K2 Nb1 O6 Ta1 in Pm, neutral vacant O site (site 4 of 5), 30-atom cell, from the pure elements by BLYP (remark: doubtful: it includes the strain energy of another functional's geometry) => formation energy 5.3 eV